Computed values

compound; symmetry; case; theory; remark; theoretical band-gap energy [eV]
RbNaPb2As2(11-20) surface; #156; t_film = 10.7 Å; HISS; -; 0.83
LaZn3Si(100) surface; #107; t_film = 4.2 Å; DFT-PBEsol; -; 0.00
IrRh4(110) surface; #87; t_film = 12.7 Å; DFT-HSE06; -; 0.00
Mg3SSe2; Immm; (100) surface, 7.6 Å film; DFT-HSE06; -; 2.40
Cd2SnS4; #82; -; DFT-HSE06; -; 2.49
Fe2Ge; -; (110) film, ~11 Å thick, outermost Fe replaced by Mn; DFT-HSE06; -; 0.00
Zr2Pt2Ga; C2/c; (010) surface, 5.6 Å film; DFT-HSE06; -; 0.00
BaAg2GaGe(100) surface; #129; t_film = 9.1 Å; DFT-HSE06; -; 0.00
Pt12Si3Ge; P-42m; -; HSE12s; -; 0.00
TiMn2O6; P-31m; (10-10) surface, 16.5 Å film; GAM; not the ground state; 0.00
MgS2(11-20) surface; #166; t_film = 3.9 Å; DFT-PBEsol; -; 1.73
Mn6Ga5Al; Cmmm; (010) surface, 17.1 Å film; DFT-PBEsol; -; 0.00
TlAu3O6; #12; sheet, number of layers: 2; HSE06+D3; -; 2.93
Ti5RhPd4; #123; -; r²SCAN+D3(BJ); -; 0.00
Sr2NH; #227; -; DSH; -; 3.01
LiSO3F; #12; sheet, 1L nanosheet; DFT-HSE06; -; 8.06